DFT results

Task: estimate the LDA result for AgNbS2Se (space group Cmc21) (remark: doubtful: it includes the strain energy of another functional's geometry).
Answer: energy of mixing from AgNbSe3 and AgNbS3 in the Cmcm structure -6.309 meV/atom